Simulation summary

We ran r2SCAN on TiAl (C2/m) and found that its formation energy is -0.42 eV/atom. Measurements on TiAl (P4/mmm) find a formation enthalpy of -74.5 kJ/mol.
We ran r2SCAN on MgCdS2 (R-3m) and found that its formation energy is -1.19 eV/atom.
When Ba₄Pt₂HfTiO₁₂ (No. 186) is calculated with r2SCAN+rVV10, the formation energy is -2.73 eV/atom.
When the Mo-Pt compound MoPt₃ (No. 59) is calculated with r2SCAN, the formation energy is -0.30 eV/atom.
We ran r2SCAN on LiAgAu₂Ti₂O₆ (No. 12) and found that its formation energy is -2.01 eV/atom.
We ran r2SCANh on Ta₂Te₂O₁₁ (No. 15) and found that its formation energy is -1.93 eV/atom.
When Bi₂Ge₃Se₆ (No. 166) is calculated with r2SCAN+D4, the formation energy is -0.28 eV/atom.
We ran r2SCAN on cesium gallium selenide (CsGaSe₂) (No. 15) and found that its formation energy is -1.16 eV/atom.
When the Ba-Y-Pd compound Ba₂YPd₃ (No. 63) is calculated with r2SCAN, the formation energy is -0.66 eV/atom.
We ran r2SCAN+rVV10 on La₁₂CoNi₉Ir₂Al₁₂ (No. 157) and found that its formation energy is -0.52 eV/atom.
We ran r2SCANh on strontium lanthanum aluminum oxide (SrLa₃Al₄O₁₂) (No. 123) and found that its formation energy is -3.44 eV/atom.
When Cu₂HgGeTe₂S₂ (No. 42) is calculated with r2SCAN, the formation energy is -0.22 eV/atom.